Computed values

- gas-phase electron-impact dissociative ionization e + InH(NH3) → In(NH3)⁺ + H + 2e: PBE0-D3(BJ)//ωB97X-D3(BJ) (remark: not checked against measurements) thermochemical reaction threshold ΔE(0 K) 7.41 eV